Compound; System; Method; Remark; Shortest adsorbate–surface C–Mo distance [angstrom]
dicobalt hexacarbonyl tert-butylacetylene adsorbed on Mo(110), with half a layer of O in threefold hollows (2×1); coverage 0.55 per nm², intact; vdW-DF2; at best metastable, as a reacted form is lower in r2SCAN+rVV10; 2.26